Computed values

[OFR2] D022-TiNi₃: theoretical VBM–CBM gap = 0.00 eV
[hybrid DFT (HSE06)] Ba₃ZnN₂O (space group P4/mmm): theoretical VBM–CBM gap = 1.33 eV
[DFT (LDA)] MgIrZn₂O₆ (space group R3), pressure: 15 GPa: theoretical VBM–CBM gap = 0.00 eV
[hybrid DFT (HSE06)] NpGa3 (space group P4/mmm), +0.75% uniaxial strain along [110] (remark: not the ground state): theoretical VBM–CBM gap = 0.00 eV
[hybrid DFT (HSE06)] PtAu2AgIn2 (space group R3m), at 3 GPa: theoretical VBM–CBM gap = 0.00 eV
[DD-r²SCANH] oxygen difluoride (space group P4₂/mnm): theoretical VBM–CBM gap = 3.73 eV
[hybrid DFT (HSE06)] Rb₄CuAu₃O₈ (space group Cm), pressure: 1 GPa (remark: doubtful: two programs disagree under PBEsol): theoretical VBM–CBM gap = 2.46 eV
[DFT (PBEsol)] MoFeIrSi (space group R3m): theoretical VBM–CBM gap = 0.00 eV
[HSE06@PBE] orthorhombic KCNS: theoretical VBM–CBM gap = 5.14 eV
[PBEsol+DMFT] Pd₃InSn₂ (space group P4mm): theoretical VBM–CBM gap = 0.00 eV
[DFT (PBEsol)] Nb₂TiGeC₄ (space group P3m1): theoretical VBM–CBM gap = 0.00 eV
[HSE06+D3(BJ)] AsOF (space group P2₁), initial structure: P1: theoretical VBM–CBM gap = 5.32 eV